DFT results

## MoTaN₂(101̄0) surface (P3̄m1, No. 164), 5.0 Å thick film
DFT-PBE results
remark: doubtful
density of states within about 0.2 eV of the Fermi energy: 0.380 states/eV per atom